{"formula": "AlN(0001), with three F for every four top Al atoms", "case": "surface Al atom (bonded to 3 N; 2.0 Å below the adsorbate-free surface's top heavy atom) beside intact adsorbed acetylacetone (enol), coverage 1.00 per nm²", "xc": "HSE06 ΔSCF on r2SCAN+rVV10 geometries", "remark": "its lab check passed, but had no case like this; the slab has an unscreened polarization field; the slab's own field lowers the top's lines by roughly 0.55 eV against the substrate's; its calibration, in a metal, may not carry over; a bond of the surface opens", "Al 2p3/2 binding energy (referenced to the vacuum level of the adsorbate-free surface, calibrated to one measured line) [eV]": 80.81}
{"formula": "hydroxylated (0001) surface of α-Al2O3 with a bridging OH density of 15.3 nm⁻²", "case": "surface Al atom (bonded to 5 O; 1.4 Å below the adsorbate-free surface's top heavy atom; one of 2 alike) beside reacted TaBr5 (turned into Br5HOTa (with OH from the slab, with no bond to the surface)), 0.73 nm⁻² coverage", "xc": "r2SCAN ΔSCF on r2SCAN+rVV10 geometries", "remark": "its lab check passed, but had no case like this; its calibration, in a metal, may not carry over; other products may be lower", "Al 2p3/2 binding energy (referenced to the vacuum level of the adsorbate-free surface, calibrated to one measured line) [eV]": 77.94}
{"formula": "clean Al(111)", "case": "surface Al atom (bonded to 6 Al, and to C of the adsorbate; 0.6 Å above the adsorbate-free surface's top heavy atom) beside the adsorbed product of the step AlMe3 → AlMe2* + Me*, 0.91 nm⁻² coverage", "xc": "RPBE ΔSCF on r2SCAN+rVV10 geometries", "remark": "its lab check passed, but had no case like this; the product may have lower forms", "BE(Al 2p3/2) relative to the Fermi edge with single-line experimental calibration [eV]": 72.61, "Al 2p3/2 core-level shift with respect to the substrate line [eV]": -0.03}